Calculated properties

formula; system; functional; remark; base-10 logarithm of the per-site net rate in s⁻¹ at 150 °C, assuming no competing reactions; base-10 logarithm of the per-site net rate in s⁻¹ at 250 °C, assuming no competing reactions; base-10 logarithm of the per-site net rate in s⁻¹ at 350 °C, assuming no competing reactions; base-10 logarithm of the per-site net rate in s⁻¹ at 450 °C, assuming no competing reactions
non-crystalline HfO2 with 6.7 surface OH groups per square nanometer; reaction acetone → acetone* (bound by its C and its O), supercell area 1.19 nm², p_gas = 10 Pa; transition-state theory on r2SCAN+rVV10; "this method missed its lab check on sticking probabilities; one patch of a glass that a learned potential made; the product can fall back, so it assumes a further step that takes 1 s; with estimated vibrations"; -8.7; -10.0; -10.8; -11.5